| crystal | space group | method | result |
|---|---|---|---|
| K2BrCl | P4/mmm | PBEsol | frequency of the highest optical mode at Γ in the computed cell 141.2 cm⁻¹; KCl–KBr mixing energy (Pm3̄m endmembers as reference) 9.256 meV/atom |
| ordered Ba₀.₂₅Sr₀.₇₅O | Pm3̄m | MACE-MPA-0 (machine-learned potential) | frequency of the highest optical mode at Γ in the computed cell 281.3 cm⁻¹; BaO–SrO mixing energy (Fm3̄m endmembers as reference) 40.98 meV/atom |
| rocksalt InN | Fm3̄m | PET-OMat-S (machine-learned potential) | frequency of the highest optical mode at Γ in the computed cell 453.7 cm⁻¹ |
| ordered Mg₀.₂₅Cd₀.₇₅S | Pm3̄m | PET-OMat-S (machine-learned potential) | frequency of the highest optical mode at Γ in the computed cell 258.5 cm⁻¹; CdS–MgS mixing energy (Fm3̄m endmembers as reference) 18.35 meV/atom |
| NbWTi₂O₈ | Immm | MACE-MPA-0 (machine-learned potential) | frequency of the highest optical mode at Γ in the computed cell 629.8 cm⁻¹; WTiO₄–NbTiO₄ mixing energy (Cmmm endmembers as reference) 2.087 meV/atom |
| CsCoCl₃ | P6₃/mmc | MACE-MPA-0 (machine-learned potential) | frequency of the highest optical mode at Γ in the computed cell 246.6 cm⁻¹ |
| CsKPtC₂ | P3m1 | PBE | frequency of the highest optical mode at Γ in the computed cell 1823 cm⁻¹ |
| WTeMo2O12 | Imm2 | PET-MAD-S 1.6 (machine-learned potential) | frequency of the highest optical mode at Γ in the computed cell 1052 cm⁻¹ |
| SrCaTiSnO₆ | Pmmm | rigid-ion Morse (force field) | frequency of the highest optical mode at Γ in the computed cell 824.3 cm⁻¹ |
| SrCaSn2O6 | I-42m | MACE-MPA-0 (machine-learned potential) | frequency of the highest optical mode at Γ in the computed cell 725.6 cm⁻¹ |
| A15 Nb3Pb | Pm-3n | PET-OMat-S (machine-learned potential) | frequency of the highest optical mode at Γ in the computed cell 167.6 cm⁻¹ |
| HfSnC₂ | P4̄m2 | PBE | frequency of the highest optical mode at Γ in the computed cell 703.5 cm⁻¹; HfC–SnC mixing energy (F4̄3m endmembers as reference) 82.53 meV/atom |
| Ba₂Sr₃CdO₆ | Pmm2 | SevenNet-l3i5 (machine-learned potential) | frequency of the highest optical mode at Γ in the computed cell 423.9 cm⁻¹ |
| ordered Si₀.₇₅Ge₀.₂₅ | P4̄m2 | MACE-MPA-0 (machine-learned potential) | frequency of the highest optical mode at Γ in the computed cell 396.9 cm⁻¹; mixing energy relative to Ge and Si in the Fd3̄m structure 13.41 meV/atom |
| Pb₃CdSn₂TeSe₅ | Cmmm | PET-OMat-S (machine-learned potential) | frequency of the highest optical mode at Γ in the computed cell 122.1 cm⁻¹ |
| defect chalcopyrite CdGa2Te4 | I-4 | PET-OMAD-S (machine-learned potential) | frequency of the highest optical mode at Γ in the computed cell 216.4 cm⁻¹ |